Within r²SCAN, a (110)-oriented schafarzikite-type NiSb$_{2}$O$_{4}$ surface is found to have an ionisation energy of 5.71 eV.

Within r²SCAN, the hafnium tantalum carbide HfTaC$_{2}$ [R$\bar{3}$m, rhombohedral] is found to have an ω$_{p}$,mid/ω$_{p}$,max (principal values) of 0.96, a solar absorption efficiency of a flat surface of 44 %, a luminous transmittance in daylight (10 nm film) of 59 %, a −Re(ε)/Im(ε) at a wavelength of 633 nm of 0.04, a reflectance R at λ = 633 nm of 32 % and a reflectivity difference ΔR between polarisations at λ = 633 nm of 1 points.